DFT results

Si–N bond cleavage by HF together with H3O⁺ in the silicon nitride cluster model Si(NH2)2(OH)-NHSiH3 in aqueous solution, associative mechanism, 3 additional explicit waters, preformed etchant complex at 1 mol/L by ωB97M-V/C-PCM//B3LYP-D4 (remark: this method missed its lab check; the change with temperature is unreliable; probably overstates the barrier, as another protonated group would leave first; ωB97M-V's Si-N barriers are far below those from measured etch rates) → log10 of the Eyring rate constant per bond (s⁻¹) at 80 °C and 1 M preassociated etchant 6.6
breaking of the Ti-O bond in a cluster model of TiO2, Ti(OH)3-OTi(OH)3, on reaction with H2PO4⁻ in the aqueous phase, with 3 extra explicit water molecules and 1 M etchant, route where the new group first attaches to the metal by r2SCAN-D4/SMD//B3LYP-D4 (remark: this method missed its lab check; the change with temperature is unreliable; the metal has fewer neighbors than in many solids, so may react far more easily than its film; the metal may hold too few waters; ωB97M-V's barriers on metals are below measured ones; forms with a further bridge, which can be much lower, were left out) → log₁₀(k_TST/s⁻¹) per bond (80 °C, [etchant] = 1 M) 5.1, log₁₀(k_TST/s⁻¹) per bond (160 °C, [etchant] = 1 M) 6.4
hydrolysis of the Si–C bond of Si(OH)F2-CH3 (a low-k organosilicate cluster model) in aqueous solution, 3 additional explicit water molecules, pure water, associative mechanism by PBE0-D3(BJ)/SMD//B3LYP-D4 (remark: this method missed its lab check; the change with temperature is unreliable) → log₁₀(k_TST/s⁻¹) per bond (pure H₂O, 80 °C) -12.2, log₁₀(k_TST/s⁻¹) per bond (pure H₂O, 160 °C) -9.1
reaction in water in which HF, acting with H3PO4, cleaves the Si–O bond of a Si(OSiH3)3-OH cluster used to model SiO2, associative mechanism, 3 additional explicit waters, preformed etchant complex at 1 mol/L by PBE0-D3(BJ)/SMD//B3LYP-D4 (remark: this method missed its lab check; the change with temperature is unreliable) → log10 of the Eyring rate constant per bond (s⁻¹) at 80 °C and 1 M preassociated etchant 2.4, log10 of the Eyring rate constant per bond (s⁻¹) at 160 °C and 1 M preassociated etchant 2.3
reaction Si(OH)3-SiH3 + H2O (Si-Si cleavage, aqueous, Si cluster model), no further explicit waters, etchant at 1 mol/L, direct path with no adduct by LC-ωPBE-D3(BJ)/SMD//B3LYP-D4 (remark: this method missed its lab check; the change with temperature is unreliable) → log₁₀(k_TST/s⁻¹) per bond (pure H₂O, 80 °C) -12.1, log₁₀(k_TST/s⁻¹) per bond (pure H₂O, 160 °C) -8.2
aqueous cleavage of the Si-N bond of Si(NH2)2(OH)-NHSiH3 (a cluster model of silicon nitride) by HO2⁻ (keeping its O-O bond), 3 additional explicit water molecules, 1 M etchant, associative mechanism by ωB97M-V/C-PCM//B3LYP-D4 (remark: this method missed its lab check; the change with temperature is unreliable; ωB97M-V's Si-N barriers are far below those from measured etch rates) → log₁₀(k_TST/s⁻¹) per bond (80 °C, [etchant] = 1 M) 2.6
Si–N bond cleavage by aqueous OH⁻ in the silicon nitride cluster model Si(OH)3-N(SiH3)2, 3 additional explicit water molecules, 1 M etchant, associative mechanism by ωB97M-V/C-PCM//B3LYP-D4 (remark: this method missed its lab check; the change with temperature is unreliable; ωB97M-V's Si-N barriers are far below those from measured etch rates) → log₁₀(k_TST/s⁻¹) per bond (80 °C, [etchant] = 1 M) 2.9
hydrolysis in aqueous acid (H3O⁺) of the phosphorus–oxygen bond of PO(OH)2-OPO(OH)2 (a cluster representing phosphorus-doped silica glass), 3 additional explicit water molecules, 1 M etchant, associative mechanism by PBE0-D3(BJ)/SMD//B3LYP-D4 (remark: this method missed its lab check; the change with temperature is unreliable; probably too high, as the hydronium must stay beside the bond) → log₁₀(k_TST/s⁻¹) per bond (80 °C, [etchant] = 1 M) -0.5, log₁₀(k_TST/s⁻¹) per bond (160 °C, [etchant] = 1 M) 0.9
rupture of the Si–N linkage of the Si(OH)2-NH moiety in a ring-shaped silicon nitride model cluster, Si(OH)2NH(SiH2NH), by H3PO4 in water, 3 additional explicit water molecules, 1 M etchant, associative mechanism by LC-ωPBE-D3(BJ)/SMD//B3LYP-D4 (remark: this method missed its lab check; the change with temperature is unreliable; rough, as its top isn't a saddle; ωB97M-V's Si-N barriers are far below those from measured etch rates) → log₁₀(k_TST/s⁻¹) per bond (80 °C, [etchant] = 1 M) 9.9, log₁₀(k_TST/s⁻¹) per bond (160 °C, [etchant] = 1 M) 8.5
the aqueous cleavage of the Ge-N bond of Ge(OH)3-NHGeH3 (a cluster model of germanium oxynitride) by HCl, 3 further explicit waters, etchant at 1 mol/L, its parts already together, associative path by LC-ωPBE-D3(BJ)/SMD//B3LYP-D4 (remark: this method missed its lab check; the change with temperature is unreliable) → log10 of the Eyring rate constant per bond (s⁻¹) at 80 °C and 1 M preassociated etchant 7.0
the aqueous cleavage of the Si-N bond of Si(CH3)(NH2)2-NHSiH3 (a cluster model of SiCN) by HF2⁻, 3 further explicit waters, etchant at 1 mol/L, associative path by PBE0-D3(BJ)/SMD//B3LYP-D4 (remark: this method missed its lab check; the change with temperature is unreliable; probably overstates the barrier, as another protonated group would leave first; ωB97M-V's Si-N barriers are far below those from measured etch rates) → log₁₀(k_TST/s⁻¹) per bond (80 °C, [etchant] = 1 M) 2.3
the aqueous cleavage of the Ge-O bond of Ge(OH)3-OGeH3 (a cluster model of GeO2) by water, 3 further explicit waters, in pure water, associative path by PBE0-D3(BJ)/SMD//B3LYP-D4 (remark: this method missed its lab check; the change with temperature is unreliable) → log₁₀(k_TST/s⁻¹) per bond (pure H₂O, 80 °C) 2.1, log₁₀(k_TST/s⁻¹) per bond (pure H₂O, 160 °C) 2.2